Calculated properties

According to r2SCAN, intermetallic Y4Cu3In in Pmm2 has an elastic constant (C11) of 81.9 GPa, an elastic constant (C12) of 52.0 GPa, an elastic constant (C13) of 59.3 GPa, an elastic constant (C22) of 106 GPa, an elastic constant (C23) of 52.4 GPa and an elastic constant (C33) of 97.8 GPa.
According to r²SCAN+U, NiP2TeO8 in P-1 has an elastic constant (C45) of -4.2 GPa, an elastic constant (C46) of -1.0 GPa and an elastic constant (C56) of 1.1 GPa.
According to r2SCAN, IrP3O9 in P-1 has an elastic constant (C44) of 57.6 GPa, an elastic constant (C55) of 49.3 GPa, an elastic constant (C66) of 19.0 GPa, an elastic constant (C14) of -17.6 GPa, an elastic constant (C15) of -6.3 GPa and an elastic constant (C16) of -2.3 GPa.
At the r2SCAN level, the strontium aluminum silicide Sr2Al2Si3 in C2/m shows an elastic constant (C46) of -4.9 GPa.